DFT results

Within PBEsol on rescaled r²SCAN geometries, a free-standing 1.06 nm diameter [001] nanowire of TiSi (space group Pnma) (30 atoms per repeat, as Ti15Si15, 300 K, current along the wire) (remark: not checked against measurements) is found to have a ballistic conductance of 3.49 G₀, a Sharvin conductance per unit cross section GSh/A of 0.308 ×10¹⁵ S/m², a ballistic conductance per unit area relative to bulk of 1.26, a conductivity relative to bulk at the same constant relaxation time of 0.406 and a ratio of majority-spin to total ballistic conductance of 42 %.

Cu_Ga substitutional defect at a 30° Shockley partial with P core in GaP (space group #216) (Burgers vector 1/6⟨112⟩, line along ⟨110⟩, glide plane (111), core structure: glide set, with its core atoms paired along the line, one defect per 15.4 Å of line) was studied in HSE06 on r²SCAN geometries (remark: not checked against measurements), where its thermodynamically stable defect charge state at the core, midgap Fermi level equals -2 e, its most stable charge state in the bulk with the Fermi level at mid-gap equals -2 e, its Fermi level above the bulk VBM at which the defect in the bulk changes between charge states 0 and -1 equals 0.22 eV and its Fermi level above the bulk VBM at which the defect in the bulk changes between charge states -1 and -2 equals 0.80 eV.

Au_{Al} in Al₈SbAs₇ (space group #216) (ordered alloy, 16e Wyckoff site, mixed As3Sb1 coordination shell, average bond length 2.49 Å) was studied in HSE06 hybrid DFT, where its shortest Au–As bond length, q = +1 equals 2.48 angstrom, its displacement of Au from the lattice site in charge state +1 equals 0.17 angstrom, its shortest Au–As bond length, q = 0 equals 2.48 angstrom, its displacement of Au from the lattice site in charge state 0 equals 0.20 angstrom, its shortest Au–As bond length, q = -1 equals 2.51 angstrom and its displacement of Au from the lattice site in charge state -1 equals 0.20 angstrom.

Within LDA on r²SCAN+rVV10 geometries, a slab model of the monoclinic Hf₀.₅Zr₀.₅O₂ (111) surface (P21/c, free-standing, 6 cation layers) (Hf and Zr in alternate planes, bare, doped with 2 N for O and 1 O vacancy per 49 Å² cell, dopants in the outermost cation layer) (remark: the same calculation in r2SCAN+rVV10 missed its lab check) is found to have a segregation energy relative to the middle of the film (negative if favorable) of -0.605 eV per N.

Within r2SCAN meta-GGA, a near-interface O vacancy complexed with 2 F atoms at Si₄O₅N₂/Si(001) (located in Si, interface 2 at a distance of 0.6 Å) (remark: one site in one model; one charge is only metastable; a nearby site is lower; a lower state of another sort isn't counted; the same calculation in HSE06 missed its lab check) is found to have a +2/+1 trap level above the silicon valence band edge of -0.24 eV and a +2/0 trap level above the silicon valence band edge of -0.41 eV.

Within HSE06 hybrid DFT, the Cl_{O}-Ga_{Al} complex in sapphire (Al₂O₃) (charge 0, spin 1/2, about C1 symmetry, nucleus: O with 3 Al at 1.81 to 1.90 Å and 1 Ga at 2.03 Å, 2.03 Å from the atom with the most spin) (remark: this charge is never the stable one; the sign means little, as η is near 1) is found to have an eQV_zz/h at the ¹⁷O nucleus of -1.48 MHz and a ηQ of 0.98.

CHC(O)CCO adsorbed on the Ir(100) surface was studied in rev-vdW-DF2, where its net Bader charge of the adsorbate equals -0.64 e, its adsorbate-induced work function change, one adsorbate per 1.19 nm² equals 0.58 eV and its highest harmonic vibrational frequency of the adsorbate equals 2979 cm⁻¹.

Within r²SCAN+rVV10, the reaction Si-O + NH3 → Si-NH2 + H-O of one molecule with one Si-O bond in amorphous Hf2Si2O5N2 (at one 1.59 Å bond picked as typical, with the attacked Si bonded to 4 O, and the leaving O to 1 Si and 1 Hf at an angle of 129° to the bond) (remark: barely checked against measurements; a learned potential made the glass; other bonds change too; probably about 0.2 eV too low, to judge by coupled cluster on molecules; the search is unsure in glasses with a metal; the highest of 2 saddles; includes the molecule's move from another atom, where it may react more easily; a higher saddle may lie on the way) is found to have a barrier height from the molecule's lowest-energy configuration adjacent to the bond of 1.67 eV.

Within r2SCAN meta-GGA, a regular Hf atom (as a self-trapping site) near the interface of amorphous HfO2 on amorphous In3GaZn2O8 (interface 2, depth 4.0 Å into a-HfO₂, 5 oxygen neighbors) (remark: one site in one model; shallow levels aren't counted) is found to have a lowest-formation-energy charge state across the whole amorphous In₃GaZn₂O₈ band gap of 0.00 e.

Within PBE0-D3(BJ)//ωB97X-D3(BJ), the gas-phase dissociative electron attachment e⁻ + PdCl2(cod) → PdCl(cod) + Cl⁻ (cod: 1,5-cyclooctadiene) (remark: not checked against measurements) is found to have a 0 K thermochemical threshold energy of -0.60 eV.

H_{N} in beta-Si₃N₄ (2c (on the threefold axis) N site, charge -2, H relaxed off the site, like an interstitial beside a vacancy, no free-carrier scattering, 1e20 defects/cm³, 300 K, relaxation-time approximation) was studied in r²SCAN + T-matrix and Boltzmann transport (remark: this method missed its lab check on dopants that give free carriers; the defect's scattering is probably a little low; this method makes the pure crystal's conductivity far too high), where its upper cutoff frequency for 50% of the cumulative phonon thermal conductivity equals 3.2 THz and its phonon MFP Λ at κ_cum/κL = 50% equals 340 nm.

Cl_{P} in GaAl₃P₄ (space group #215) (ordered alloy, chemical potentials referenced to the elemental phases) was studied in rev-vdW-DF2 with HSE06 band edges (remark: not checked against measurements), where its ΔHf (EF = E_VBM + Eg/2) equals 0.64 eV and its lowest-formation-energy charge state at midgap equals 2 e.

Within r²SCAN on r²SCAN+rVV10 geometries, a surface O atom (bonded to Ga, and to W of the adsorbate; 0.3 Å below the adsorbate-free surface's top heavy atom) beside the adsorbed product of the step O-H* + WF6 → O-WF5* + HF on hydroxyl-terminated beta-Ga₂O₃ (010) surface carrying 5.8 OH/nm² at terminal sites and 5.8 OH/nm² at bridging sites (θ = 0.73 nm⁻²) (remark: the product may have lower forms) is found to have a ground-state Bader charge of O of -1.03 e and an atoms-in-molecules (AIM) charge on O with the core vacancy present and its charge counted of -0.66 e.

P_{O} in B4 ZnO (spin-polarized, total moment 1 μB at charge state +4 and 0 μB at charge state +3) was studied in DD-r²SCAN (remark: it has rearranged away from the named sites; one charge is never the lowest (negative U); the same atoms are lower as another defect; an unsure charge correction), where its ε(+3/+4) − Ev equals 1.37 eV and its Ec − ε(+3/+4) equals 1.98 eV.

the gas-phase dissociative electron attachment e⁻ + Nb(O)Et3 → NbEt3 + O⁻ was studied in r²SCAN-D4//ωB97X-D3(BJ) (remark: not checked against measurements), where its 0 K thermochemical threshold energy equals 6.44 eV.

An O atom (bonded to 2 In and 1 Ga; 3.64 Å from the defect) at interstitial H (charge -1; as H on metal; nearest metals Zn at 1.6 Å, In at 1.9 Å, In at 2.8 Å, Ga at 3.1 Å and In at 3.4 Å) in amorphous In-Ga-Zn oxide (In:Ga:Zn = 3:2:1) was studied in HSE06 on r²SCAN geometries (remark: such values missed their lab check; a learned potential made the glass; usually not the lowest form at this charge; includes a lasting rearrangement of the glass), where its ¹⁷O quadrupole coupling C_Q (eQV_zz/h) equals 5.25 MHz.

the oxygen vacancy near the interface between Al₂O₃ and Ga-terminated GaAs(001) (0.1 Å into the amorphous Al2O3 from interface 2, the lower cation-terminated (001) face of GaAs against Al2O3, at a site bonded to 1 Al + 2 Ga) was studied in HSE06 hybrid DFT (remark: one site in one model; one charge is only metastable; the glass itself may hold the carrier; this method missed its lab check; includes rebonding), where its vertical transition level relative to the valence band maximum of GaAs, q = -2 → -1 equals 0.98 eV, its reorganisation energy released in charge state -1 after vertical charge transition from -2 equals 0.63 eV and its configuration coordinate displacement ΔQ for the -1/-2 transition equals 4.6 amu^½ Å.

Within r²SCAN+rVV10, (La, V) co-doped monoclinic HfO₂ (P21/c) with 6.25% La and 6.25% V on the cation sites (zero pressure, one Hf₂₈La₂V₂O₆₄ SQS) is found to have an effective coordination number around La of 6.5, an average bond length of La of 2.354 angstrom, an effective coordination number around Hf of 6.5, an average bond length of Hf of 2.119 angstrom, an effective coordination number around V of 4.3 and an average bond length of V of 1.816 angstrom.

Within RPBE, off-center Cl on Re's site in Al6Re (space group Cmcm) (remark: not checked against measurements; a lower pair with a displaced host atom isn't counted; may depend on the cell's size) is found to have a formation energy relative to the most stable Cl site in the extreme Al-rich limit, where a native defect has zero formation energy of 0.00 eV, a formation energy relative to the most stable Cl site in the extreme Re-rich limit, where a native defect has zero formation energy of 1.74 eV and a defect formation energy relative to the lowest-energy Cl site, with chemical potentials halfway between their extremes of 0.47 eV.

Within RPBE//rev-vdW-DF2, Si₃H₈* → SiH₃SiH₂SiH₂* + H* on Br-precovered, Si-terminated NbSi₂(101̄2) (6.5 Br/nm²) (surface cell area 1.53 nm²) (remark: the surface itself rearranges; the layer rearranges into a higher form than its reference, and a lower one may exist; the barrier may be far too high, as the top wasn't joined to the reactant; getting through the layer probably has a higher barrier; no saddle, as the path falls straight to the products) is found to have an E_max(proposed path) − E(gas-phase reactant) of 1.35 eV.

Within PBEsol on r²SCAN geometries, Mn_{Al} in Ti₂AlN (space group #194) (remark: not checked against measurements) is found to have a Mn impurity formation energy, referenced to bulk Mn and bulk Al of 1.47 eV.

Within r2SCAN meta-GGA, the recoil ejection of Br from the surface of (110) surface of aluminum, initially bare, with 8.9 bromine atoms added per square nanometer (topmost Br, bonded to 1 surface Al atom, initial velocity along the outward normal, 0.90 nm² supercell, T = 0 K) is found to have a Br–Al distance (bond to the surface, before recoil) of 2.25 angstrom, a QTAIM charge of the kicked Br atom prior to the kick of -0.75 e and a mean Bader charge ⟨q_Al⟩ of its bonding partners before the recoil of 2.27 e.

Ni(CH₃N(CH₃)CH₂C(CH₃)O) adsorbed at the (100) face of NiAl with Al termination was studied in rev-vdW-DF2, where its intramolecular Ni–N bond length of the adsorbed species equals 1.99 angstrom and its max. C-N bond length (adsorbate) equals 1.50 angstrom.

Within RPBE//rev-vdW-DF2, CHOH on CO-precovered Mo(110) (10.7 CO/nm²) (surface cell area 1.12 nm²) (remark: the same calculation in rev-vdW-DF2 missed its lab check on clean surfaces; an adsorbed state may be short-lived) is found to have a coverage-induced change in adsorption energy from the clean surface (positive if weaker) of 1.38 eV.

the decomposition of surface-bound SiH₂I₂ to surface-bound SiHI₂ and H on Si-terminated PtSi(011) (b < a < c) bearing an I precoverage of 6.3 per nm² (surface cell area 1.58 nm²) was studied in RPBE//rev-vdW-DF2, where its Ea,app (from the gas-phase reactant) equals 3.55 eV.

An O atom (bonded to 3 Ga and 1 Zn at 1.84 to 2.37 Å) in amorphous GaZnO_x (Ga/Zn = 2/1) (quenched structure 3, no defects) was studied in HSE06 on r²SCAN geometries (remark: such values missed their lab check; a learned potential made the glass), where its ¹⁷O quadrupole coupling C_Q (eQV_zz/h) equals 5.18 MHz.

Within rev-vdW-DF2, CH₃ adsorbed on the Br-precovered (6.4 nm⁻²), Si-terminated (112) surface of tetragonal WSi₂ (surface cell area 1.24 nm²) (remark: this method missed its lab check on clean surfaces; the surface itself rearranges; the layer rearranges into a higher form than its reference, and a lower one may exist; the layer has a lower arrangement that the search missed) is found to have a chemisorption or physisorption energy (negative if bound) of -2.03 eV and a coverage-induced change in adsorption energy from the clean surface (positive if weaker) of 0.87 eV.

Within transition-state theory on rev-vdW-DF2//r²SCAN+rVV10, the etch step NF3(g) → F (on 1 W) + NF2 (on 1 O) (NF3 breaking its N-F bond) on m-WO₃(001), clean surface (1.08 nm² surface cell) (remark: not checked against measurements) is found to have a log10(rate/s⁻¹) per free site, from the gas at 1 Torr and 25 °C of -4.9, a log10(rate/s⁻¹) per free site, from the gas at 1 Torr and 250 °C of -2.3, a log10(rate/s⁻¹) per free site, from the gas at 1 Torr and 600 °C of -0.7, a log10(k/s⁻¹) from the adsorbed state at 25 °C of 2.3, a log10(k/s⁻¹) from the adsorbed state at 250 °C of 6.6 and a log10(k/s⁻¹) from the adsorbed state at 600 °C of 8.9.

Cu on Mg's site in MgO (space group Fm-3m) (charge +1, spin 1, about Oh symmetry, nucleus: Cu with 6 O at 2.03 Å, part of the defect and with the most spin) was studied in PBEsol on HSE06 geometries, where its N↑ − N↓ in the atom's Voronoi cell equals 0.887 electrons.

Na-doped monoclinic ZrO₂ (P21/c) with Na on 6.25% of cation sites and charge-compensating vacancies on 4.69% of O sites (zero pressure, one Zr₃₀Na₂O₆₁ SQS) was studied in r²SCAN+rVV10, where its density ρ equals 5.531 g/cm^3 and its effective polar phonon frequency equals 344 cm⁻¹.

The band of the O-H stretch of OH bonded to Hf and Si (one mode per cell) at the reacting site before the step O-Hf(OMe)3* + H2O → O-Hf(OH)(OMe)2* + MeOH (earlier: Hf(OMe)4 monomer binds at O-H and loses OMe as MeOH) on α-cristobalite SiO₂(101) surface with 4.9 single silanol groups per nm² (cell area 1.6 nm²) was studied in DFT (PBEsol) (remark: not checked against measurements; rough, from few k-points), where its IR intensity per cell summed over both in-plane directions equals 220 km/mol.

Within optB88-vdW on rev-vdW-DF2 geometries, an ordered monolayer of the carboxylic acid C7H5F9O2 (R-COOH → RCOO* + H*, R = 1H,1H,2H,2H-perfluorohexyl, H* on a surface anion) on pristine (101̄0) face of AlN (surface density 2.59 molecules per nm², 2 in each cell) (remark: this kind of calculation missed its lab check; such changes were mostly too negative) is found to have a work function shift ΔΦ on coating (vacuum-level step, excluding band bending) of -0.12 eV.